DFT results

Formula & Symmetry & System & Theory & Remark & Result \\
\hline
gallium antimonide & F-43m & C_Sb substitutional defect at a 90° Shockley partial with Sb core, Burgers vector 1/6⟨112⟩, line along ⟨110⟩, glide plane (111), core structure: glide set, with the double-period reconstruction, one defect per 17.3 Å of line & HSE06 on r2SCAN geometries & not checked against measurements; an electronic state is unsure & equilibrium charge state q at the dislocation core for EF = E_VBM + Eg/2 -1 e; thermodynamically stable defect charge state in bulk, midgap Fermi level -1 e \\
an O vacancy in amorphous In-Sn-Zn oxide (In:Sn:Zn = 3:1:2) & - & 22 sampled sites that can trap electrons, Fermi level at the conduction band minimum & r²SCAN & a learned potential made the glass; not checked against measurements & proportion of sites with a stable charge of +2 100 % \\